Computed values

Nb3Al2 (space group P4/mbm) was studied in PET-MAD-S 1.6 (machine-learned potential), where its modulus of rigidity (Hill average) equals 91.95 GPa, its Young's modulus (Voigt–Reuss–Hill average) equals 228.0 GPa, its elastic stiffness coefficient c11 equals 250.4 GPa, its elastic stiffness coefficient c12 equals 89.97 GPa, its elastic stiffness coefficient c13 equals 104.1 GPa and its elastic stiffness coefficient c33 equals 217.7 GPa. Within LDA+SOC, Al6CrTi (space group #123) is found to have an electronic density of states near the Fermi level (within about 0.2 eV) of 0.595 states/eV per atom, a largest on-site spin moment of 1.167 μB and a magnitude of the largest atomic orbital magnetic moment of 0.011 μB. Within r2SCAN meta-GGA, Sn2CdMgCs4 (space group #12) (C2/m order with 33% unlike pairs) is found to have an average volume per atom of 47 Å³ per atom. Within GGA-PBEsol, CuPt12Ti3 (space group #123) is found to have an electronic density of states near the Fermi level (within about 0.4 eV) of 0.578 states/eV per atom, a modulus of rigidity (Hill average) of 111.1 GPa, a Young's modulus (Voigt–Reuss–Hill average) of 292.2 GPa, an elastic stiffness coefficient c11 of 376.6 GPa, an elastic stiffness coefficient c12 of 206.5 GPa and an elastic stiffness coefficient c13 of 207.5 GPa. TlAgRb2F6 (space group #12) (+2% uniaxial strain along [100]) was studied in r2SCAN meta-GGA, where its electron band mass equals 0.54 m₀. ReWMoNbSe8 (space group #25) was studied in GFN1-xTB (tight binding), where its average volume per atom equals 18 Å³ per atom. BiZr2N (space group #194) was studied in r2SCAN meta-GGA, where its computed energy gap equals 0.0 eV. GaIn3As3Sb (space group #38) (on the lattice of In3GaP3Sb) was studied in r2SCAN meta-GGA, where its compression modulus equals 79 GPa.